Co replacing Si at the (112)[1-10] STGB in C11b MoSi$_2$, solute coverage of one atom per 0.82 nm² by PBEsol (remark: not checked against measurements; the solute relaxes over 1 Å off that site) -> energy change on moving the solute from a substitutional site in bulk MoSi$_2$ to the most stable segregation site -1.43 eV